{"formula": "α-FeSi2 contact to silicon(111), with interfacial P", "xc": "r2SCAN with HSE06 band edges", "remark": "this method failed its lab check", "electron barrier [eV]": 0.52, "hole barrier [eV]": 0.60}
{"formula": "amorphous Ca0.6Y0.4O1.2 deposited on gallium nitride", "xc": "r2SCAN with hybrid band edges", "remark": "a learned potential made the glass; this method failed a lab check: barrier for electrons", "electron barrier [eV]": 1.012}
{"formula": "NbCr2 contact to AlGaN2(0001)", "xc": "r2SCAN with HSE06 band edges", "remark": "this method failed its lab check", "electron barrier [eV]": 1.40, "hole barrier [eV]": 2.79}
{"formula": "amorphous SiO0.44N1.04 deposited on Ga2AsP", "xc": "r2SCAN with hybrid band edges", "remark": "a learned potential made the glass; this method failed its lab check", "electron barrier [eV]": 2.354, "hole barrier [eV]": 1.619}
{"formula": "CaPb3 contact to gallium antimonide (100)", "xc": "r2SCAN with HSE06 band edges", "remark": "this method failed its lab check", "electron barrier [eV]": 0.17, "hole barrier [eV]": 0.37}
{"formula": "hafnium trialuminide contact to gallium nitride (0001)", "xc": "r2SCAN with HSE06 band edges", "remark": "this method failed its lab check", "electron barrier [eV]": 0.32, "hole barrier [eV]": 2.83}
{"formula": "thallium contact to 4H-SiC(0001)", "xc": "r2SCAN with HSE06 band edges", "remark": "this method failed its lab check", "electron barrier [eV]": 1.07, "hole barrier [eV]": 2.06}
{"formula": "MgAu contact to gallium nitride (0001)", "xc": "r2SCAN with HSE06 band edges", "remark": "this method failed its lab check", "electron barrier [eV]": 1.37, "hole barrier [eV]": 1.78}
{"formula": "zirconium nitride (100) deposited on neodymium phosphate (010)", "xc": "r2SCAN+rVV10 with HSE06 band edges", "remark": "this method failed a lab check: a barrier's change between two metals on one substrate; 4f levels left out", "electron barrier [eV]": 1.77, "hole barrier [eV]": 5.75}
{"formula": "PtSn contact to 6H-SiC(0001)", "xc": "r2SCAN with HSE06 band edges", "remark": "this method failed its lab check", "electron barrier [eV]": 1.51, "hole barrier [eV]": 1.40}
{"formula": "P63/mmc Hf(0001) on Pnma GdScO3(110)", "xc": "r2SCAN+rVV10 with HSE06 band edges", "remark": "this method failed a lab check: a barrier's change between two metals on one substrate; 4f levels left out", "electron barrier [eV]": 1.97, "hole barrier [eV]": 4.31}
{"formula": "osmium(0001) on top of zirconia(100) (polar orthorhombic hafnia structure)", "xc": "r2SCAN+rVV10 with HSE06 band edges", "electron barrier [eV]": 1.98}